Calculated properties

## orthorhombic AgGaTeSe (space group I2_12_12_1, orthorhombic)
N12 results
theoretical band gap Eg: 0.00 eV

## tetragonal VNi2Zn(110) surface (space group P4/mmm, tetragonal), slab thickness = 7.2 Å
mBEEF results
theoretical band gap Eg: 0.00 eV

## DyCd2 (space group P6/mmm), (11-20) surface, 9.9 Å film
DFT-PBEsol results
theoretical band gap Eg: 0.00 eV

## tetragonal WPt4 (space group I4/m, tetragonal)
MGGAC results
theoretical band gap Eg: 0.00 eV

## Sr2Pd (space group Pnma)
DFT-PBEsol results
theoretical band gap Eg: 0.00 eV

## tetragonal OsAl2B2 (space group P4/mbm, tetragonal)
HSE12+SOC results
theoretical band gap Eg: 0.00 eV

## orthorhombic ordered Sc0.8Ga0.2N(010) surface (space group Immm, orthorhombic), slab thickness = 6.7 Å
DFT-HSE06 results
theoretical band gap Eg: 1.68 eV

## RbCO2 (space group Pbam), (010) surface, 11.3 Å film
DFT-HSE06 results
theoretical band gap Eg: 0.00 eV

## trigonal HgSbP(11-20) surface (space group P3m1, trigonal), slab thickness = 9.6 Å
DFT-PBEsol results
remark: doubtful: the gap is so narrow that the bands may be crossed or inverted
theoretical band gap Eg: 0.03 eV

## tetragonal V8Ru (space group I4/mmm, tetragonal)
HISS results
theoretical band gap Eg: 0.00 eV

## tetragonal Pd3Ni (space group I4/mmm, tetragonal)
PBEsol+DMFT results
theoretical band gap Eg: 0.00 eV

## ScGeSbTe4 (space group Cm)
evGW0@r²SCAN results
theoretical band gap Eg: 0.71 eV

## orthorhombic Sr3Pd6Sn3AsP2 (space group Fmm2, orthorhombic)
DFT-r2SCAN results
theoretical band gap Eg: 0.00 eV

## trigonal Ba2MgF6 (space group P-3m1, trigonal)
HSE12+SOC results
theoretical band gap Eg: 10.13 eV

## tetragonal AgAlO2 (space group I-42d, tetragonal)
DFT-PBEsol results
theoretical band gap Eg: 0.54 eV
experiment: AgAlO2 (β, cristobalite type): band gap 2.83 eV

## monoclinic ordered Zn0.5Cd1.5TaN3 (space group C2/m, monoclinic)
DD-r²SCANH results
theoretical band gap Eg: 2.00 eV

## orthorhombic CaAu2Zn5 (space group Immm, orthorhombic)
DFT-HSE06 results
theoretical band gap Eg: 0.00 eV

## monoclinic ordered CdSiSb0.5As1.5 (space group C2, monoclinic)
HSE12 results
theoretical band gap Eg: 1.37 eV

## cubic RhNiCuZn(110) surface (space group F-43m, cubic), slab thickness = 6.1 Å
DFT-HSE06 results
theoretical band gap Eg: 0.00 eV

## orthorhombic Hf3GaN(110) surface (space group Cmcm, orthorhombic), slab thickness = 9.5 Å
DFT-HSE06 results
theoretical band gap Eg: 0.00 eV

## tetragonal Sc2In3(110) surface (space group P4/m, tetragonal), slab thickness = 10.0 Å
DFT-PBEsol results
theoretical band gap Eg: 0.00 eV

## Ni4Bi2Sb2As3P (space group P1)
DFT-PBEsol results
theoretical band gap Eg: 0.00 eV

## monoclinic SrAg2Te2(001) surface (space group C2/c, monoclinic), slab thickness = 10.1 Å
DFT-HSE06 results
theoretical band gap Eg: 2.32 eV

## VTiSi4 (space group F222)
DFT-HSE06 results
theoretical band gap Eg: 0.00 eV

## MgHg2S3 (space group Cmc21)
revPBE0 results
theoretical band gap Eg: 2.43 eV

## Rb2Al3 (space group I4/mmm)
DFT-HSE06 results
theoretical band gap Eg: 0.36 eV

## orthorhombic FeCo3Pd3 (space group Imm2, orthorhombic)
DFT (LDA) results
theoretical band gap Eg: 0.00 eV

## rhombohedral Cs4MgAs2 (space group R-3m, rhombohedral)
PBEsol+D3(BJ) results
theoretical band gap Eg: 0.37 eV

## orthorhombic BaMgS2 (space group Pnma, orthorhombic)
DFT-r2SCAN results
theoretical band gap Eg: 2.82 eV

## monoclinic ordered Mg0.4Zn0.6S0.2Se0.8(010) surface (space group Cm, monoclinic), slab thickness = 4.0 Å
DFT-HSE06 results
theoretical band gap Eg: 3.78 eV

## rhombohedral SrNi2Ge (space group R-3m, rhombohedral)
HISS results
theoretical band gap Eg: 0.00 eV

## monoclinic ZrSnSSe3 (space group Pm, monoclinic), two-dimensional crystal, 2-layer-thick film
HSE06+D3 results
theoretical band gap Eg: 1.35 eV